Calculated properties

1. ZrCuSiP (P4/nmm), neutral native P interstitial, 32-atom cell: DFT (r2SCAN) density of states within about 0.4 eV of the Fermi level 0.291 states/eV per atom
2. HfSnSe3Te (P3m1), Cl atom occupying a Se lattice site (site 1 of 3), 3.7% Cl: rev-vdW-DF2 density of states within about 0.4 eV of the Fermi level 0.188 states/eV per atom
3. SbVSe4 (P-6m2), W atom occupying a vanadium lattice site, 1 in 4: PBE+D3(BJ) density of states within about 0.4 eV of the Fermi level 0.525 states/eV per atom, spin polarisation near the Fermi level -13.80 %, net spin moment of the cell 2.241 μB, largest spin moment on one atom 0.709 μB
4. AlB2As2P (P3m1), neutral B antisite on the Al site (site 2 of 2), 48-atom cell: DFT (PBE) density of states within about 0.4 eV of the Fermi level 0.094 states/eV per atom